{"compound": "CsAgO", "space_group": "Cmcm", "method": "PBE+D3", "theoretical smallest direct gap [eV]": 1.463}
{"compound": "ordered In₀.₅Ga₀.₅Se₀.₅S₀.₅", "space_group": "P3m1", "system": "at a pressure of 2 GPa", "method": "HSE06", "theoretical smallest direct gap [eV]": 1.537}